SG4 predicts that XeCl2 in I4/mmm (remark: doubtful: it includes the strain energy of another functional's geometry) has an energy of formation of 0.0 eV/atom. MACE-MPA-0 (machine-learned potential) predicts that Mn₂LaBaS₅ in No. 123 has an energy of formation of -1.4 eV/atom.